Within r²SCAN+rVV10, Tl$_2$InSnBr$_5$ (space group Cmc2$_1$, No. 36) is found to have a shortest Sn–Br bond length of 2.89 Å, a shortest In–Br bond length of 3.12 Å and a shortest Tl–Br bond length of 3.18 Å.
Within r2SCAN, Sr2RhCu3Ge4 (space group P-4m2) is found to have a shortest Cu–Ge bond length of 2.48 Å, a shortest Rh–Ge bond length of 2.48 Å and a shortest Sr–Cu bond length of 3.25 Å.
Cs2SrCuCl6 (space group I4/mmm) was studied in r²SCAN+rVV10, where its shortest Cu–Cl bond length equals 2.31 Å, its shortest Sr–Cl bond length equals 2.79 Å and its shortest Cs–Cl bond length equals 3.63 Å.
Y2Rh5Ge2Bi (space group P4/mbm) was studied in r2SCAN, where its shortest Rh–Ge bond length equals 2.47 Å, its shortest Y–Ge bond length equals 2.83 Å and its shortest Rh–Bi bond length equals 2.90 Å.
KNiPu2S4 (space group Cmcm) was studied in r2SCAN, where its shortest Ni–S bond length equals 2.28 Å, its shortest Pu–S bond length equals 2.71 Å and its shortest K–S bond length equals 3.22 Å.
Rb$_4$LiPu$_3$O$_{12}$ (space group Fmm2, No. 42) was studied in r2SCAN, where its shortest Pu–O bond length equals 1.83 Å, its shortest Li–O bond length equals 2.02 Å and its shortest Rb–O bond length equals 2.96 Å.
YbBr2 (space group Pbca) was studied in r²SCAN+rVV10, where its shortest Yb–Br bond length equals 2.89 Å.
HfGa$_7$ (space group Fm-3m, No. 225) was studied in r2SCAN, where its NN Ga–Ga separation equals 2.91 Å and its shortest Hf–Ga bond length equals 2.91 Å.
Within r2SCAN, La$_2$Ni$_5$Cu$_5$ (space group Pmmm, No. 47) is found to have a NN Ni–Ni separation of 2.45 Å, a shortest Ni–Cu bond length of 2.47 Å and a shortest La–Ni bond length of 2.86 Å.
Within r2SCAN, Ca3Pt2As4 (space group C2/m) is found to have a shortest Pt–As bond length of 2.41 Å, a shortest Ca–Pt bond length of 3.07 Å and a shortest Ca–As bond length of 3.11 Å.
V$_2$Ru$_3$ (space group I4/mmm, No. 139) was studied in r2SCAN, where its shortest V–Ru bond length equals 2.47 Å.
Hf3Zr2N4 (space group C2/m) was studied in r2SCAN, where its shortest Hf–N bond length equals 2.21 Å and its shortest Zr–N bond length equals 2.27 Å.
Within r2SCAN, Na$_4$Er$_3$BiS$_8$ (space group R-3m, No. 166) is found to have a shortest Er–S bond length of 2.73 Å, a shortest Bi–S bond length of 2.80 Å and a shortest Na–S bond length of 2.86 Å.
Within r²SCAN+rVV10, GdPuCl$_6$ (space group C2, No. 5) is found to have a shortest Gd–Cl bond length of 2.67 Å and a shortest Pu–Cl bond length of 2.72 Å.
Within r2SCAN, TiNi$_{12}$Ge$_3$ (space group P4/mmm, No. 123) is found to have a NN Ni–Ni separation of 2.49 Å, a shortest Ni–Ge bond length of 2.50 Å and a shortest Ti–Ni bond length of 2.51 Å.
Pt$_8$In$_2$As (space group P4/mmm, No. 123) was studied in r2SCAN, where its shortest Pt–As bond length equals 2.52 Å, its shortest Pt–In bond length equals 2.83 Å and its NN Pt–Pt separation equals 2.83 Å.
Sr$_2$NpO$_4$ (space group Pbam, No. 55) was studied in r²SCAN+U, where its shortest Np–O bond length equals 2.19 Å and its shortest Sr–O bond length equals 2.49 Å.
ZnAuTe$_2$ (space group I-42d, No. 122) was studied in r²SCAN+rVV10, where its shortest Zn–Te bond length equals 2.62 Å and its shortest Au–Te bond length equals 2.68 Å.
Mg$_2$PtZn (space group Cmcm, No. 63) was studied in r2SCAN, where its NN Zn–Zn separation equals 2.48 Å, its shortest Pt–Zn bond length equals 2.53 Å and its shortest Mg–Pt bond length equals 2.67 Å.
Y$_4$ZrAg$_5$ (space group P4/mmm, No. 123) was studied in r2SCAN, where its shortest Zr–Ag bond length equals 3.00 Å and its shortest Y–Ag bond length equals 3.13 Å.
Within r2SCAN, CoPt$_3$Ge$_4$ (space group Pm, No. 6) is found to have a shortest Pt–Ge bond length of 2.40 Å and a shortest Co–Ge bond length of 2.41 Å.
MgZn$_2$Ga$_5$ (space group Immm, No. 71) was studied in r2SCAN, where its shortest Zn–Ga bond length equals 2.48 Å and its shortest Mg–Zn bond length equals 3.00 Å.
Within r2SCAN, SrHgZn$_2$F$_8$ (space group I-4, No. 82) is found to have a shortest Zn–F bond length of 1.92 Å, a shortest Hg–F bond length of 2.39 Å and a shortest Sr–F bond length of 2.45 Å.
Within r2SCAN, Fe3ZnB2 (space group C2/m) is found to have a NN B–B separation of 1.78 Å, a shortest Fe–B bond length of 2.05 Å and a shortest Zn–B bond length of 2.40 Å.